First-principles data

DFT-r2SCAN predicts that cubic Si (silicon) [Fd$\bar{3}$m, no. 227] (uniaxial tension along [111] superimposed on a constant hydrostatic pressure of 4 GPa, other stress components relaxed, stress and strain relative to the hydrostatic state) has a transverse strain ε$_{⊥}$ orthogonal to [1$\bar{1}$0] and the load under an applied tensile strain of 1% of -0.2 %, a transverse strain ε$_{⊥}$ orthogonal to [1$\bar{1}$0] and the load under an applied tensile strain of 2.5% of -0.5 %, a transverse strain ε$_{⊥}$ orthogonal to [1$\bar{1}$0] and the load under an applied tensile strain of 5% of -0.9 %, a transverse strain ε$_{⊥}$ orthogonal to [1$\bar{1}$0] and the load under an applied tensile strain of 7.5% of -1.3 %, a transverse strain ε$_{⊥}$ orthogonal to [1$\bar{1}$0] and the load under an applied tensile strain of 10% of -1.6 % and a transverse strain ε$_{⊥}$ orthogonal to [1$\bar{1}$0] and the load under an applied tensile strain of 12.5% of -1.8 %.
DFT-r2SCAN gives an ordered alloy with Ca on 1 of 8 Al sites in AlN [P63mc] (wurtzite structure, neutral Al7CaN8 cell of symmetry Cm, in tension along [0001], other stresses relaxed) (remark: the cell distorts with no load, and only one orientation of that was followed) a [$\bar{1}$2$\bar{1}$0] lateral strain at a longitudinal tensile strain of 1% of -0.2 %, a [$\bar{1}$2$\bar{1}$0] lateral strain at a longitudinal tensile strain of 2.5% of -0.5 %, a [$\bar{1}$2$\bar{1}$0] lateral strain at a longitudinal tensile strain of 5% of -0.9 %, a [$\bar{1}$2$\bar{1}$0] lateral strain at a longitudinal tensile strain of 7.5% of -1.2 %, a [$\bar{1}$2$\bar{1}$0] lateral strain at a longitudinal tensile strain of 10% of -1.6 % and a [$\bar{1}$2$\bar{1}$0] lateral strain at a longitudinal tensile strain of 11.7% of -1.7 %.